First-principles data

A recoil event initiated on the arsenic sublattice of gallium arsenide in F-43m, no. 216 (bonded to 4 Ga, 144-atom cell at 0 K, kicked along [-0.2 -1 -0.57], 29° from pointing at a bonded neighbour, on a line that passes 1.2 Å from the Ga atom 2.1 Å ahead, one trajectory after a recoil of 22.6 eV) was studied in r2SCAN molecular dynamics, where its recoil atom displacement after 5.76 fs equals 0.44 Å, its recoil atom displacement after 8.83 fs equals 0.66 Å, its recoil atom displacement after 12.08 fs equals 0.88 Å, its recoil atom displacement after 17.65 fs equals 1.20 Å, its recoil atom displacement after 26.4 fs equals 1.60 Å and its recoil atom displacement after 40.6 fs equals 2.19 Å.
A recoil event initiated on the silicon sublattice of silicon in Fd-3m, no. 227 (bonded to 4 Si, 144-atom cell at 0 K, kicked along [-1 0.19 0], 47° from pointing at a bonded neighbour, on a line that passes 1.5 Å from the Si atom 4.3 Å ahead, one trajectory after a recoil of 22.6 eV) was studied in r2SCAN molecular dynamics, where its recoil atom displacement after 3.64 fs equals 0.45 Å, its recoil atom displacement after 5.51 fs equals 0.67 Å, its recoil atom displacement after 7.46 fs equals 0.89 Å, its recoil atom displacement after 11.63 fs equals 1.34 Å, its recoil atom displacement after 17.2 fs equals 1.89 Å and its recoil atom displacement after 25.25 fs equals 2.67 Å.
A recoil event initiated on the germanium sublattice of SiGe in F-43m, no. 216 (bonded to 4 Si, 144-atom cell at 0 K, kicked about 3° off [-1-1-1], 3° from pointing at a bonded neighbour, on a line that passes 0.1 Å from the Si atom 2.4 Å ahead, one trajectory after a recoil of 11.9 eV) was studied in r2SCAN molecular dynamics, where its recoil atom displacement after 58.99 fs equals 1.33 Å, its recoil atom displacement after 89.66 fs equals 1.46 Å, its recoil atom displacement after 134.06 fs equals 1.61 Å, its recoil atom displacement after 198.65 fs equals 1.71 Å, its recoil atom displacement after 298.02 fs equals 1.57 Å and its recoil atom displacement after 447.07 fs equals 1.89 Å.
Within r2SCAN molecular dynamics, a recoiling Si atom in SiC in P63mc (4H polytype, on one of the polytype's inequivalent sites, bonded to 4 C, 192-atom cell at 0 K, kicked along [-0.2 -0.8 1 0.35], 54° from pointing at a bonded neighbour, on a line that passes 0.7 Å from the Si atom 4.3 Å ahead, one trajectory after a recoil of 67.5 eV) is found to have a recoil atom displacement after 3.67 fs of 0.78 Å, a recoil atom displacement after 5.28 fs of 1.10 Å, a recoil atom displacement after 7.5 fs of 1.54 Å, a recoil atom displacement after 10.97 fs of 2.20 Å, a recoil atom displacement after 16.72 fs of 3.08 Å and a recoil atom displacement after 24.44 fs of 3.41 Å.
Within r2SCAN molecular dynamics, a recoiling O atom in Al2O3 (corundum structure, bonded to 4 Al, 190-atom cell at 0 K, kicked along [-0.2 -0.8 1 -0.17], 61° from pointing at a bonded neighbour, on a line that passes 0.9 Å from the Al atom 3.1 Å ahead, one trajectory after a recoil of 24.8 eV) is found to have a recoil atom displacement after 28.36 fs of 2.41 Å, a recoil atom displacement after 43.68 fs of 2.53 Å, a recoil atom displacement after 61.85 fs of 2.69 Å, a recoil atom displacement after 95.3 fs of 2.37 Å, a recoil atom displacement after 140.3 fs of 2.38 Å and a recoil atom displacement after 207.8 fs of 2.68 Å.
A recoil event initiated on the nitrogen sublattice of aluminum nitride in P6_3mc, no. 186 (wurtzite structure, bonded to 4 Al, 192-atom cell at 0 K, kicked along [-0.79 -0.21 1 -0.34], 40° from pointing at a bonded neighbour, on a line that passes 1.2 Å from the Al atom 1.5 Å ahead, one trajectory after a recoil of 29.7 eV) was studied in r2SCAN molecular dynamics, where its recoil atom displacement after 2.78 fs equals 0.55 Å, its recoil atom displacement after 3.91 fs equals 0.76 Å, its recoil atom displacement after 5.09 fs equals 0.96 Å, its recoil atom displacement after 7.7 fs equals 1.34 Å, its recoil atom displacement after 11.41 fs equals 1.83 Å and its recoil atom displacement after 17.85 fs equals 2.55 Å.
A recoiling O atom in HfO2 (monoclinic baddeleyite structure, axes a < b < c, β = 99°, bonded to 3 Hf, 192-atom cell at 0 K, kicked along [-1 -0.35 0.36], 68° from pointing at a bonded neighbour, on a line that passes 0.8 Å from the Hf atom 3.5 Å ahead, one trajectory after a recoil of 35.7 eV) was studied in r2SCAN molecular dynamics, where its recoil atom displacement after 27.79 fs equals 3.18 Å, its recoil atom displacement after 41.91 fs equals 3.34 Å, its recoil atom displacement after 62.29 fs equals 3.40 Å, its recoil atom displacement after 93.77 fs equals 4.20 Å, its recoil atom displacement after 139.63 fs equals 3.67 Å and its recoil atom displacement after 211.29 fs equals 3.53 Å.
Within r2SCAN molecular dynamics, a recoil event initiated on the germanium sublattice of germanium in Fd-3m, no. 227 (bonded to 4 Ge, 144-atom cell at 0 K, kicked about 3° off [110], 37° from pointing at a bonded neighbour, on a line that passes 0.2 Å from the Ge atom 4.0 Å ahead, one trajectory after a recoil of 32.6 eV) is found to have a recoil atom displacement after 59.76 fs of 3.80 Å, a recoil atom displacement after 88.85 fs of 5.10 Å, a recoil atom displacement after 135.23 fs of 5.85 Å, a recoil atom displacement after 197.81 fs of 5.70 Å, a recoil atom displacement after 296.34 fs of 6.15 Å and a recoil atom displacement after 448.29 fs of 6.92 Å.
A recoiling Si atom in Si3N4 (β-Si3N4 structure, bonded to 4 N, 182-atom cell at 0 K, kicked about 3° off [11-20], 25° from pointing at a bonded neighbour, on a line that passes 0.7 Å from the N atom 1.6 Å ahead, one trajectory after a recoil of 39.1 eV) was studied in r2SCAN molecular dynamics, where its recoil atom displacement after 36.65 fs equals 2.55 Å, its recoil atom displacement after 56.15 fs equals 2.44 Å, its recoil atom displacement after 82.54 fs equals 1.75 Å, its recoil atom displacement after 123.12 fs equals 0.40 Å, its recoil atom displacement after 186 fs equals 0.79 Å and its recoil atom displacement after 276.76 fs equals 0.78 Å.
A recoil event initiated on the carbon sublattice of carbon in Fd-3m, no. 227 (bonded to 4 C, 184-atom cell at 0 K, kicked about 3° off [-1-1-1], 69° from pointing at a bonded neighbour, on a line that passes 0.2 Å from the C atom 4.6 Å ahead, one trajectory after a recoil of 32.6 eV) was studied in r2SCAN molecular dynamics, where its recoil atom displacement after 25.31 fs equals 2.68 Å, its recoil atom displacement after 36.91 fs equals 2.76 Å, its recoil atom displacement after 53.29 fs equals 2.26 Å, its recoil atom displacement after 80.24 fs equals 2.10 Å, its recoil atom displacement after 120.02 fs equals 2.24 Å and its recoil atom displacement after 181.35 fs equals 2.27 Å.
A recoil event initiated on the molybdenum sublattice of molybdenum disulfide (2H polytype, bonded to 6 S, 150-atom cell at 0 K, at r2SCAN+rVV10's lattice, kicked about 3° off the line of one of its bonds, towards that neighbour, 3° from pointing at a bonded neighbour, 130° from the c axis, on a line that passes 0.1 Å from the S atom 2.4 Å ahead, one trajectory after a recoil of 17.2 eV) was studied in r2SCAN molecular dynamics, where its recoil atom displacement after 67.49 fs equals 1.68 Å, its recoil atom displacement after 103.96 fs equals 2.13 Å, its recoil atom displacement after 151.62 fs equals 2.46 Å, its recoil atom displacement after 231.18 fs equals 2.08 Å and its recoil atom displacement after 342.65 fs equals 1.65 Å.
A recoiling O atom in Si2N2O (sinoite structure, axes c < b < a, bonded to 2 Si, 200-atom cell at 0 K, kicked along [-0.25 0.08 -1], 75° from pointing at a bonded neighbour, on a line that passes 0.5 Å from the Si atom 4.8 Å ahead, one trajectory after a recoil of 10.9 eV) was studied in r2SCAN molecular dynamics, where its recoil atom displacement after 2.94 fs equals 0.33 Å, its recoil atom displacement after 3.92 fs equals 0.44 Å, its recoil atom displacement after 5.91 fs equals 0.65 Å, its recoil atom displacement after 9.01 fs equals 0.96 Å, its recoil atom displacement after 12.38 fs equals 1.25 Å and its recoil atom displacement after 19.06 fs equals 1.70 Å.